Calculated properties

- Th$_{2}$Ni$_{17}$ [P6$_{3}$/mmc, No. 194], neutral Th vacancy (18-fold site), 38-atom cell, Th-rich: MACE-MPA-0 (machine-learned potential) E$_{form}$ 5.72 eV
- Sc4GaAl3N8 [Pm], neutral N vacancy (next to 2 Ga and 4 Sc), 32-atom cell, from the pure elements: r2SCAN (remark: doubtful: it includes the strain energy of another functional's geometry) E$_{form}$ 3.96 eV
- rock salt scandium nitride, neutral interstitial C atom, 54-atom cell, Sc-rich: PBE E$_{form}$ 4.61 eV
- Tl$_{3}$SbS$_{3}$ [R3m, No. 160], neutral Tl vacancy, 28-atom cell, from the pure elements: r2SCAN+SOC (remark: doubtful: it includes the strain energy of another functional's geometry) E$_{form}$ 1.67 eV
- Mg2MnB6 [C2/m], neutral H interstitial, 27-atom cell, from the pure elements: MACE-MPA-0 (machine-learned potential) E$_{form}$ 0.99 eV
- Mg$_{5}$Zn$_{2}$O$_{7}$ [C2/m, No. 12], neutral O vacancy (next to 5 Mg and 1 Zn), 56-atom cell, from the pure elements: vdW-DF-cx (remark: doubtful: it includes the strain energy of another functional's geometry) E$_{form}$ 6.55 eV
- rooseveltite (bismuth arsenate), neutral O vacancy (site 3 of 4), 24-atom cell, from the pure elements: PBE (remark: doubtful: it includes the strain energy of another functional's geometry) E$_{form}$ 1.47 eV
- HfReSi [P31m], neutral Hf-on-Re antisite, 27-atom cell, from the pure elements: vdW-DF-cx (remark: doubtful: it includes the strain energy of another functional's geometry) E$_{form}$ 1.36 eV
- TiSn2Se6 [R-3], neutral Sn-on-Se antisite, 36-atom cell, from the pure elements: optB88-vdW (remark: doubtful: it includes the strain energy of another functional's geometry) E$_{form}$ -0.24 eV
- Ta4CN [P-3m1], neutral N-on-C antisite, 24-atom cell, from the pure elements: PBEsol E$_{form}$ -0.92 eV
- hafnium silicate [Cmmm, No. 65], neutral Si vacancy, 24-atom cell, from the pure elements: PBE E$_{form}$ 11.64 eV
- hafnium tetrachloride [P$\bar{1}$, No. 2], neutral Hf vacancy, 30-atom cell, Cl-rich: LDA (remark: doubtful: it includes the strain energy of another functional's geometry) E$_{form}$ -0.60 eV
- Cd$_{2}$HgS$_{2}$Se [P3m1, No. 156], neutral Cd antisite on the Hg site, 24-atom cell, from the pure elements: PBEsol (remark: doubtful: it includes the strain energy of another functional's geometry) E$_{form}$ -0.86 eV
- WSSe [P$\bar{6}$m2, No. 187], neutral W vacancy (next to 6 Se), 24-atom cell, from the pure elements: PBE+D3(BJ) E$_{form}$ 4.78 eV
- ordered InAs$_{0.75}$P$_{0.25}$ [P$\bar{4}$3m, No. 215], neutral P vacancy, 32-atom cell, from the pure elements: SevenNet-0 (machine-learned potential) E$_{form}$ 1.45 eV
- ScTiH$_{4}$ [R$\bar{3}$m, No. 166], neutral Sc antisite on the Ti site, 24-atom cell, from the pure elements: MACE-MPA-0 (machine-learned potential) E$_{form}$ -0.53 eV
- LiH$_{2}$N [C2, No. 5], neutral H vacancy (site 1 of 2), 32-atom cell, from the pure elements: r2SCAN (remark: doubtful: it includes the strain energy of another functional's geometry) E$_{form}$ 2.30 eV
- LaZnSbO [P4/nmm, No. 129], neutral Zn vacancy, 32-atom cell, from the pure elements: r2SCAN (remark: doubtful) E$_{form}$ 0.53 eV
- MgCuAl4O8 [F-43m], neutral Al vacancy, 28-atom cell, from the pure elements: PBEsol E$_{form}$ 11.05 eV
- rock-salt TaC [Fm-3m], neutral C vacancy, 32-atom cell, Ta-rich: PET-OMAD-S (machine-learned potential) E$_{form}$ -0.86 eV
- Mg$_{2}$PCl [P3m1, No. 156], neutral Mg vacancy (4-fold site), 36-atom cell, from the pure elements: PBE E$_{form}$ 3.27 eV
- Al2PSb [P3m1], neutral Al vacancy (next to 1 P and 3 Sb), 36-atom cell, from the pure elements: r2SCAN (remark: doubtful) E$_{form}$ 2.21 eV
- KZn4As3 [P4/mmm], neutral Zn antisite on the As site (Zn_As) (8-fold site), 32-atom cell, from the pure elements: r2SCAN E$_{form}$ 1.26 eV
- rock salt tin monoselenide [Fm$\bar{3}$m, No. 225], neutral interstitial Cu atom, 32-atom cell, from the pure elements: PBEsol (remark: doubtful) E$_{form}$ 1.03 eV
- MgNi$_{4}$S$_{8}$ [R$\bar{3}$m, No. 166], neutral S vacancy (3-fold site), 26-atom cell, from the pure elements: PET-OMat-S (machine-learned potential) E$_{form}$ 0.26 eV
- NbSSe [P3m1, No. 156], neutral S vacancy (site 1 of 4), 36-atom cell, from the pure elements: PBE+D3(BJ) E$_{form}$ 3.02 eV
- Sc2GaAlS6 [R3], neutral S vacancy (site 2 of 2), 30-atom cell, from the pure elements: r2SCAN (remark: doubtful: it includes the strain energy of another functional's geometry) E$_{form}$ 2.42 eV
- ZrSnS3Se [P3m1], neutral S-on-Se antisite, 24-atom cell, from the pure elements: LDA (remark: doubtful: it includes the strain energy of another functional's geometry) E$_{form}$ -0.48 eV
- ordered Hf$_{0.75}$Zr$_{0.25}$SiSe$_{0.5}$S$_{0.5}$ [Cm, No. 8], neutral Hf vacancy (next to 4 S, 1 Se and 4 Si), 48-atom cell, from the pure elements: MACE-MPA-0 (machine-learned potential) E$_{form}$ 3.76 eV
- TiNbRu$_{4}$Al$_{2}$ [P4/mmm, No. 123], neutral Ti antisite on the Al site (site 2 of 2), 32-atom cell, from the pure elements: r2SCAN E$_{form}$ -0.07 eV
- GaAl5N6 [Cm], neutral N vacancy (site 3 of 6), 36-atom cell, from the pure elements: LDA (remark: doubtful: it includes the strain energy of another functional's geometry) E$_{form}$ 6.65 eV
- ordered PbS$_{0.5}$Se$_{0.25}$Te$_{0.25}$ [P2/m, No. 10], neutral S vacancy (site 2 of 2), 32-atom cell, from the pure elements: PBE (remark: doubtful) E$_{form}$ 2.03 eV